Calculated properties

- tetragonal Mn4NiAl5 (space group P4/mmm, tetragonal), (100) plane strained biaxially by +2%: r2SCAN unit-cell edge length c 17.81 Å, theoretical density 5.081 g/cm3, average nearest-neighbor distance 2.620 Å, shortest Al–neighbor distance in the first coordination shell 2.494 Å, largest Al–ligand distance in the first coordination shell 2.791 Å, perpendicular strain ε⊥ along the (100) normal -0.724 %